Calculations on V<sub>4</sub>Ni<sub>2</sub>Rh<sub>3</sub> (space group C2/m) with r²SCAN yield a N(E<sub>F</sub>) of 0.91 per eV per atom. Calculations on NbWAl6 (space group P4/mmm) with r²SCAN yield a shortest Al–Al bond length of 2.70 Å, a first-neighbor distance r(Nb–Al) of 2.70 Å and a first-neighbor distance r(W–Al) of 2.70 Å. With r2SCAN+U, we obtain for Nd<sub>2</sub>NiMnO<sub>6</sub> double perovskite an average volume of neodymium atoms by Bader partitioning of 15.5 Å^3, an average volume of nickel atoms by Bader partitioning of 8.1 Å^3, an average volume of manganese atoms by Bader partitioning of 6.5 Å^3 and an average volume of oxygen atoms by Bader partitioning of 11.4 Å^3. With r²SCAN, we obtain for LaTa<sub>4</sub>N<sub>6</sub> (space group Cmcm) a ΔE<sub>f</sub> of -1.35 eV atom⁻¹. Calculations on Sc<sub>6</sub>Ge<sub>2</sub>SiTe<sub>3</sub> (space group C2/m) with r²SCAN yield an imaginary part of the interband dielectric function at 0.5 eV of 4.4, an imaginary part of the interband dielectric function at 0.75 eV of 8.9, an imaginary part of the interband dielectric function at 1 eV of 15, an imaginary part of the interband dielectric function at 1.25 eV of 19, an imaginary part of the interband dielectric function at 1.5 eV of 19 and an imaginary part of the interband dielectric function at 2 eV of 14. With r2SCAN+rVV10, we obtain for C4H13Cl2N5O2 (space group C2/c) a first-neighbor distance r(H–O) of 0.98 Å, a first-neighbor distance r(H–N) of 1.01 Å, a first-neighbor distance r(C–H) of 1.08 Å, a first-neighbor distance r(C–N) of 1.31 Å and a first-neighbor distance r(H–Cl) of 2.07 Å. Calculations on Mg<sub>30</sub>ZnFeO<sub>32</sub> (space group P4/mmm) with r2SCAN+U yield an average electron effective mass of 13.00 m_e. With r²SCAN, we obtain for SrCu<sub>2</sub>ZnGa (space group Imm2) a N(E<sub>F</sub>) of 0.40 per eV per atom. With r²SCAN, we obtain for Th<sub>3</sub>Al<sub>2</sub> (space group P4/mbm) a zz component of the Al electric-field-gradient tensor in its principal axis system of 1.79 ×10²¹ V/m², an EFG asymmetry parameter η at the Al site of 0.06, a modulus of the aluminum nuclear quadrupole coupling e²Qq/h of 6.35 MHz and a highest ν<sub>NQR</sub>(Al) of 1.90 MHz. Calculations on MnCu<sub>12</sub>Zn<sub>3</sub> (space group P4/mmm) with r²SCAN yield an average volume of manganese atoms by Bader partitioning of 11.1 Å^3, an average volume of copper atoms by Bader partitioning of 12.2 Å^3 and an average volume of zinc atoms by Bader partitioning of 11.7 Å^3. Calculations on Cs<sub>2</sub>B<sub>12</sub>I<sub>12</sub> (space group R-3) with r2SCAN+rVV10 yield an average net Bader charge per Cs atom of 0.84 e, an average net Bader charge per B atom of 0.18 e and an average net Bader charge per I atom of -0.32 e. Calculations on Nd(OH)<sub>2</sub>Cl (space group P2<sub>1</sub>/m) with r²SCAN yield an elastic shear modulus of 30.7 GPa, an E of 78.6 GPa, a transverse contraction ratio of 0.28, a volumetric mass density of 4.65 g/cm3, a K of 57.2 GPa and a universal anisotropy of 1.3. With r2SCAN+U+rVV10, we obtain for PdFe2KI8 (space group P-1, triclinic) an average net Bader charge per K atom of 0.85 e, an average net Bader charge per Fe atom of 1.02 e, an average net Bader charge per Pd atom of 0.31 e and an average net Bader charge per I atom of -0.40 e. Calculations on MgPd<sub>4</sub> (space group I4/m) with r²SCAN yield a palladium 4d density of states at the Fermi energy per eV per palladium atom of 1.16. Calculations on dravite tourmaline NaMg<sub>3</sub>Al<sub>6</sub>Si<sub>6</sub>O<sub>18</sub>(BO<sub>3</sub>)<sub>3</sub>(OH)<sub>4</sub> with r²SCAN yield a modulus of the magnesium nuclear quadrupole coupling e²Qq/h of 6.00 MHz, a highest ν<sub>NQR</sub>(Mg) of 1.79 MHz, a zz component of the Al electric-field-gradient tensor in its principal axis system of 1.62 ×10²¹ V/m², an EFG asymmetry parameter η at the Al site of 0.56, a modulus of the aluminum nuclear quadrupole coupling e²Qq/h of 5.75 MHz and a highest ν<sub>NQR</sub>(Al) of 1.64 MHz. Calculations on MgAgSn (space group I4/mmm) with r²SCAN yield a first-neighbor distance r(Mg–Ag) of 2.83 Å and a shortest Sn–Sn bond length of 3.02 Å. With r²SCAN, we obtain for HfTaMo<sub>2</sub> (space group P4/mmm) a real part of the dielectric constant at a wavelength of 633 nm of -5.0 and an absorptive part ε<sub>2</sub> of the complex permittivity for 633 nm light of 12. With r²SCAN, we obtain for Pt<sub>3</sub>Ag<sub>4</sub> (space group C2/m) a colour parameter L* of 82, an a* coordinate in CIELAB color space of 0.00, a color parameter b* of 5 and a C* of 5. With r²SCAN, we obtain for NbWCr4 (space group F-43m) a Nb local moment of 0.08 μ_B, a W local moment of 0.06 μ_B and a Cr local moment of 0.18 μ_B. Calculations on ScCaIO6 (space group P-31c, trigonal) with r²SCAN yield a r2SCAN E<sub>g</sub> w/o SOC of 3.54 eV. With r²SCAN, we obtain for WZn<sub>7</sub> (space group Fm-3m) a bulk modulus B<sub>0</sub> of 124 GPa. Calculations on Cs<sub>3</sub>SbF<sub>6</sub> (space group R3) with r2SCAN shifted to the HSE06 gap yield a n<sub>⊥c</sub> (λ = 589 nm) of 1.59 and a n<sub>c</sub>(589 nm) of 1.57. With r²SCAN, we obtain for La<sub>3</sub>NiGa<sub>10</sub> (space group Pmmm) a ρλ along the worst axis of 70.7 ×10⁻¹⁶ Ω m². With r2SCAN+U, we obtain for orthorhombic PrNiO<sub>3</sub> an imaginary part of the interband dielectric function at 3 eV of 2.9 and an imaginary part of the interband dielectric function at 5 eV of 1.2. Calculations on RbNaCeS<sub>3</sub> (space group P2<sub>1</sub>/m) with r2SCAN+rVV10 yield an atomic volume of 26.9 A^3/atom. Calculations on orthorhombic ZnSb with r2SCAN+rVV10 yield an electron effective mass along the a axis of 0.056 m_e, an electron effective mass m<sub>e</sub>* along the b direction of 0.080 m_e and an electron effective mass along the c axis of 0.089 m_e. When it is measured, the electron mass is 0.15 m_e (300 K) and the electron mass is 0.15 m_e (density-of-states). With r²SCAN, we obtain for Pd<sub>8</sub>Au<sub>2</sub>B (space group Imm2) an occupation n_4d per Pd atom of 9.3, a mean energy of the filled palladium 4d states measured from the Fermi level of -2.40 eV, an occupation n_5d per Au atom of 9.7, a mean energy of the filled gold 5d states measured from the Fermi level of -3.91 eV, an occupation n_2p per B atom of 2.2 and a mean energy of the filled boron 2p states measured from the Fermi level of -4.72 eV. Calculations on Ba4GaO (space group Pmn21) with r²SCAN yield an occupation n_2p per O atom of 5.3 and a mean energy of the filled oxygen 2p states measured from the Fermi level of -3.70 eV. With r2SCAN+rVV10, we obtain for CsRb5Cl6 (space group C2/m) an E(VB) − E(VB−1) of 0.00 eV. With r²SCAN, we obtain for Y<sub>2</sub>MgCo<sub>5</sub>B<sub>2</sub> (space group P4/mbm) a ΔE<sub>f</sub> of -0.17 eV atom⁻¹. Calculations on Sc4Pt7Si2 (space group Pbam) with r²SCAN yield a ΔE<sub>f</sub> of -1.26 eV atom⁻¹. With r²SCAN, we obtain for YPd<sub>2</sub>P<sub>2</sub> (space group P4/nmm) an atomic volume of 17.0 A^3/atom.